Computed values

When reacted N,N'-diisopropyl-N'',N''-dimethylguanidine (turned into C9H22N3 (with H from the slab, with no bond to the surface)) on SiO$_2$(101) (α-cristobalite, single SiOH: 4.9 nm⁻²) (coverage 0.61 per nm²) is calculated with r2SCAN on r2SCAN+rVV10 geometries (remark: other products may be lower), the shift of the vacuum level by the adsorbate (relative to the adsorbate-free surface) is -1.15 eV.